DFT results

r2SCAN+U and HSE06 run on Mn2FeTaO6 (R3) (remark: signs depend on the cell's orientation) finished: piezoelectric coefficient d11 = -0.4 pC/N, piezoelectric coefficient d14 = 2.9 pC/N, piezoelectric coefficient d15 = 15.8 pC/N, piezoelectric coefficient d22 = 4.8 pC/N, piezoelectric coefficient d31 = -1.9 pC/N, piezoelectric coefficient d33 = 10.1 pC/N